DFT results

[r²SCAN] hexagonal GaNb₄C₂P in P-6m2, neutral Ga monovacancy (V_{Ga}), Ga-rich regime: ΔEf without atomic relaxation = 2.33 eV, ΔM_tot = 0.0 Bohr magnetons